Calculated properties

Crystal; Symmetry; Method; Remark; Result
rhombohedral ordered Mg0.2Zn0.8S; No. 160; PET-OMAD-S (machine-learned potential); -; "shear modulus (Hill average) 28.60 GPa; Young's modulus (Hill average) 75.63 GPa; elastic constant C11 118.1 GPa; elastic constant C12 51.00 GPa; elastic constant C13 42.92 GPa; elastic constant C33 128.8 GPa"
Y3ScHf4Ag4; Cm; PET-MAD-S 1.6 (machine-learned potential); -; "shear modulus (Hill average) 28.40 GPa; Young's modulus (Hill average) 75.17 GPa; highest zone-centre vibration of the computed cell 196.6 cm⁻¹; energy of mixing from ScHfAg and YHfAg in the Cmcm structure 9.541 meV/atom; Poisson's ratio (Hill average) 0.324; longitudinal speed of sound in a polycrystal 3.496 km/s"
LiCaP; P-6m2; PBEsol; -; "shear modulus (Hill average) 32.55 GPa; Young's modulus (Hill average) 80.33 GPa; elastic constant C11 118.1 GPa; elastic constant C12 36.16 GPa; elastic constant C13 8.69 GPa"
triclinic InAsS3Se; No. 1; PBEsol; -; "shear modulus (Hill average) 10.10 GPa; Young's modulus (Hill average) 25.64 GPa; Poisson's ratio (Hill average) 0.270; longitudinal speed of sound in a polycrystal 2.861 km/s; transverse speed of sound in a polycrystal 1.607 km/s"
orthorhombic Sc2Zn2Sn intermetallic; No. 65; PET-OMat-S (machine-learned potential); -; "shear modulus (Hill average) 42.24 GPa; Young's modulus (Hill average) 106.5 GPa; Poisson's ratio (Hill average) 0.261; longitudinal speed of sound in a polycrystal 4.756 km/s; transverse speed of sound in a polycrystal 2.704 km/s; elastic Debye temperature 332.4 K"
cubic calcium cadmium silicide (Ca2CdSi); No. 225; PET-OMAD-S (machine-learned potential); -; "shear modulus (Hill average) 25.89 GPa; Young's modulus (Hill average) 64.43 GPa; elastic constant C11 63.56 GPa; elastic constant C12 31.18 GPa; elastic constant C44 35.47 GPa; Poisson's ratio (Hill average) 0.244"
trigonal SrCaAu2Al2 intermetallic; No. 164; SevenNet-0 (machine-learned potential); -; "shear modulus (Hill average) 16.29 GPa; Young's modulus (Hill average) 43.71 GPa; elastic constant C11 90.06 GPa; elastic constant C12 51.87 GPa; elastic constant C13 34.49 GPa; elastic constant C33 41.68 GPa"
rhombohedral indium gallium aluminum nitride (In3GaAlN5); No. 160; PBEsol; -; "shear modulus (Hill average) 66.11 GPa; Young's modulus (Hill average) 173.3 GPa; elastic constant C11 254.1 GPa; elastic constant C12 101.0 GPa; elastic constant C13 88.54 GPa"
tetragonal AgRuAu2 intermetallic; No. 119; SevenNet-0 (machine-learned potential); doubtful: it relaxed to a cell whose proportions differ from the given one's by over 8%; "shear modulus (Hill average) 22.17 GPa; Young's modulus (Hill average) 63.13 GPa; elastic constant C11 150.7 GPa; elastic constant C12 141.1 GPa; elastic constant C13 124.9 GPa; elastic constant C33 155.3 GPa"
cubic ZrAuAl intermetallic; No. 216; LDA; -; "shear modulus (Hill average) 60.71 GPa; Young's modulus (Hill average) 158.6 GPa; elastic constant C11 203.6 GPa; elastic constant C12 103.0 GPa; elastic constant C44 68.84 GPa"
rhombohedral Hg3S2Se; No. 160; PBEsol; -; "shear modulus (Hill average) 15.02 GPa; Young's modulus (Hill average) 41.40 GPa; elastic constant C11 78.41 GPa; elastic constant C12 49.39 GPa; elastic constant C13 41.22 GPa; elastic constant C33 89.71 GPa"
tetragonal barium titanium nitride (BaTiN2); No. 129; SevenNet-0 (machine-learned potential); -; "shear modulus (Hill average) 43.36 GPa; Young's modulus (Hill average) 112.8 GPa; elastic constant C11 173.3 GPa; elastic constant C12 128.1 GPa; elastic constant C13 45.93 GPa; elastic constant C33 118.6 GPa"